Crystal	Symmetry	Case	Functional	Remark	Result
Au3CuCl4	I-42m, #121	in the unit cell of Ag3CuCl4	DFT (r2SCAN)	-	softest optical mode frequency at q = 0 (negative if unstable) -81.65 cm^-1
BaSrGa2Ge2	P4mm	-	DFT (r2SCAN)	-	near-Fermi-level density of states (DOS, window half-width ≈ 0.2 eV) 0.315 states/eV per atom; direction-averaged Drude plasma frequency 4.970 eV; basal-plane Drude plasma energy ħω_p 6.048 eV; c-axis Drude plasma frequency 0.972 eV; product of resistivity and electron mean free path, averaged over directions 21.37 10⁻¹⁶ Ω m²; (ρλ)_ab 14.80 10⁻¹⁶ Ω m²
1T-platinum diselenide	P-3m1, #164	-	DFT (LDA)	doubtful: it relaxed to a cell whose proportions differ from the given one's by over 8%	softest optical mode frequency at q = 0 (negative if unstable) 164.2 cm^-1
NaLiCdSnTe4	I-4, #82	-	r²SCAN+SOC	-	mean atomic volume 35.8 Å^3/atom
BaPb3Se4	Cmmm, #65	-	DFT (LDA)	-	VRH shear modulus G 26.87 GPa; Young's modulus (Voigt–Reuss–Hill average) 69.17 GPa; Poisson's ratio (Voigt–Reuss–Hill average) 0.287; longitudinal wave velocity of the polycrystalline aggregate 3.430 km s⁻¹; speed of sound (shear waves, polycrystal) 1.874 km s⁻¹
Ca3AlO4F	I4/mcm, #140	-	SevenNet-0+D3(BJ) (machine-learned potential)	-	VRH shear modulus G 63.91 GPa; Young's modulus (Voigt–Reuss–Hill average) 159.4 GPa; c11 171.9 GPa; c12 64.45 GPa; c13 63.83 GPa; c33 224.2 GPa
Co2MnNiB2	Fmm2, #42	under +1.5% shear between [001] and [100]	AM05	-	magnetization M 0.81 μB/atom
AgCu2Pt	I-4m2	-	LDA (VWN)	doubtful	mean Fermi velocity ⟨vF⟩ 7.693 10⁵ m/s
Y3MoO6	R-3, #148	-	GAM	-	theoretical bandgap energy 1.82 eV
ordered In0.25Ga0.25Al0.5Sb0.5As0.5	Cm, #8	-	DFT-PBEsol	-	longitudinal wave velocity of the polycrystalline aggregate 4.501 km s⁻¹; speed of sound (shear waves, polycrystal) 2.521 km s⁻¹; Debye temperature (elastic) 278.1 K
RbSrRhF6	P312, #149	-	DFT (r2SCAN)	doubtful	conduction-band effective mass 4.56 m_e
In2HfZn3	P4/mmm	-	hybrid DFT (HSE06)	-	mean atomic volume 19.6 Å^3/atom
TiWCu	P4/nmm, #129	-	WC	-	near-Fermi-level density of states (DOS, window half-width ≈ 0.2 eV) 0.520 states/eV per atom
Al2TaC3	P-3m1, #164	+1% equibiaxial strain in (10-10)	DFT-PBEsol	-	mean atomic volume 10.3 Å^3/atom
InGa5P4As2	P1, #1	-	DFT-PBEsol	-	directional harmonic mean hole mass ⟨1/mh*⟩⁻¹ 0.153 m_e; VRH shear modulus G 45.29 GPa; Young's modulus (Voigt–Reuss–Hill average) 113.3 GPa; Poisson's ratio (Voigt–Reuss–Hill average) 0.251; Vickers hardness (empirical model) 6.839 GPa
WTiZrSnS8	P-1	-	DFT (r2SCAN)	-	near-Fermi-level density of states (DOS, window half-width ≈ 0.4 eV) 0.332 states/eV per atom
Ta3TiV2Cu2	Pmm2	-	DFT (r2SCAN)	-	mean Ta–neighbor distance (14 nearest neighbors) 2.879 Å
HfTiCN	R3m	on the lattice of VTiCN	DFT-PBEsol	-	bulk resistivity at room temperature 6.8 μΩ-cm
MgRhCuGa	F-43m	-	PET-OMAD-S (machine-learned potential)	without LO-TO splitting	maximum zone-center phonon frequency (no LO-TO splitting) 311 cm^-1
Co4Rh	I4/m, #87	-	DFT-PBEsol	-	mean atomic volume 11.3 Å^3/atom
LaYSn2	P4/mmm, #123	-	hybrid DFT (HSE06)	doubtful	mean Fermi velocity ⟨vF⟩ 3.930 10⁵ m/s
AlSn3Cu2	Fmm2, #42	ε_[010] = -3.6%, uniaxial	DFT (LDA)	-	mean atomic volume 18.2 Å^3/atom
Mg2GeO4	Fd-3m	-	PET-OMAD-S (machine-learned potential)	-	κl,avg (300 K) 31.77 W/m-K; orientation-averaged phonon thermal conductivity at 300 K for isotopically pure material 33.22 W/m-K
BaScPdCd	R3m, #160	-	hybrid DFT (HSE06)	-	near-Fermi-level density of states (DOS, window half-width ≈ 0.2 eV) 0.828 states/eV per atom; mean Fermi velocity ⟨vF⟩ 3.474 10⁵ m/s; VRH shear modulus G 12.81 GPa; Young's modulus (Voigt–Reuss–Hill average) 34.21 GPa; c11 69.83 GPa; c12 41.39 GPa